First-principles data

Compound & Space group & Case & Theory & Remark & Electron affinity [eV] \\
\hline
AlIn4P2Sb3 (100) & C2 & 9.7 Å thin film & PBEsol+D3 & - & 3.31 \\
GeSiC (110) & I41md & 4.7 Å thin film & mBEEF & - & 3.31 \\
CaCl2 & - & (101)-oriented film, thickness ~14 Å, Br replacing the outermost Cl atoms & DFT (PBEsol) & - & 2.43 \\
SnPtSSe3 & Cm & sheet, 2 layers & DFT-LDA & doubtful & 5.27 \\
Zn2Hg2CdSe5 (100) & I-4m2 & 6.3 Å thin film & HISS & - & 4.00 \\
TiNaCs2Cl6 (110) & Fm-3m & 14.6 Å thin film & HSE06 hybrid DFT & - & 3.65 \\
KGdS2 & R-3m & (11-20) surface, 8.1 Å film & DFT (PBEsol) & - & 2.90 \\
CdAg2SiTe4 (100) & I-42m & 12.5 Å thin film & r2SCAN meta-GGA & - & 4.63 \\
NbAlO4 (001) & P2/c & 12.2 Å thin film & HSE03 & - & 3.49 \\
SiSn (001) & Pnnm & film thickness: 10.6 Å, termination: H & DFT (PBEsol) & - & 3.52 \\
GaIn3Se3S & Pmc21 & isolated sheet, 2-layer-thick film & HSE06+D3 & doubtful & 4.32 \\
CdBa2TeO6 (110) & Fm-3m & 8.8 Å thin film & DFT (PBEsol) & - & 4.90 \\
antifluorite Mg2Ge (110) & Fm-3m & 6.7 Å thin film & DFT-LDA & doubtful: the k-points may have missed a band edge, or a crossing of bands & 4.24 \\
SrLi2Na2P2 (11-20) & R-3m & 11.1 Å thin film & HSE12s & - & 2.35 \\
AgKSe (100) & P4/nmm & 4.4 Å thin film & HSEsol & - & 1.71 \\
AlYO3 & - & (010)-oriented film, thickness: approx. 11 Å, indexing: ordered cell, substitution: S for outermost O & HSE06 hybrid DFT & - & 3.96 \\
MoSeTe & Pnnm & isolated sheet, 1L nanosheet & HSE06+D3 & - & 3.52 \\
BSe & - & carbon substituting for boron (CB) in a sheet, 1/32 substitution & r2SCAN meta-GGA & doubtful & 3.25 \\
Bi2Mg3 (0001) & R-3c & 11.5 Å thin film & DFT (PBEsol) & - & 4.58 \\
V2SiN2S2 & P-6m2 & (11-20) surface, 6.0 Å film & r2SCAN meta-GGA & - & 5.55 \\
AmRbO2F2 (11-20) & R-3m & 4.2 Å thin film & LDA+U & - & 3.52 \\
TiSiC2 & P-4m2 & (100) surface, 7.9 Å film & HSE06 hybrid DFT & - & 3.56 \\
CeSr2O4 (100) & Pbam & 9.1 Å thin film & DFT (PBEsol) & - & 2.96 \\
Cd3SSeTe & Cc & (010) surface, 3.8 Å film & r2SCAN+D4 & - & 3.51 \\